[r2SCAN meta-GGA] Ga3ZnLa (P21/m, #11): bulk modulus B_0 = 71 GPa
[MACE-MPA-0 (machine-learned potential)] InPd4Y5 (P4/mmm, #123): bulk modulus B_0 = 73 GPa
[PET-OMat-S (machine-learned potential)] AlGaTi (I41/amd, #141): bulk modulus B_0 = 103 GPa
[PET-OMAD-S+D3(BJ) (machine-learned potential)] Ga5NP3As (R3m, #160): bulk modulus B_0 = 90 GPa
[GGA-PBEsol] RuSbP (Pmn21, #31): bulk modulus B_0 = 161 GPa
[GGA-PBEsol] Nb2Ta5N7 (P-6m2, #187): bulk modulus B_0 = 355 GPa
[PET-MAD-S 1.6 (machine-learned potential)] GaIn3Zn4Ag4 (P3m1, #156): bulk modulus B_0 = 66 GPa
[r2SCAN meta-GGA] ZrSbSe (Immm, #71): bulk modulus B_0 = 83 GPa
[MACE-MPA-0 (machine-learned potential)] CrCuSrAs2 (I-4m2, #119): bulk modulus B_0 = 52 GPa
[GGA-PBEsol] FeMnV6Zr (Cm, #8): bulk modulus B_0 = 197 GPa
[PET-OMat-S (machine-learned potential)] TiFeH (Pmma): bulk modulus B_0 = 163 GPa
[SevenNet-l3i5 (machine-learned potential)] Ga12Cu2LaSr (I4/mmm, #139): bulk modulus B_0 = 64 GPa
[rVV10] Ta2Te3 (P21/m, #11): bulk modulus B_0 = 39 GPa
[GGA-PBEsol] Ga2Al3N3As2 (C2, #5): bulk modulus B_0 = 123 GPa
[MACE-MPA-0 (machine-learned potential)] CsPdO6I (P312): bulk modulus B_0 = 34 GPa
[PET-OMAD-S (machine-learned potential)] NbTi2ScC4 (Imma, #74): bulk modulus B_0 = 234 GPa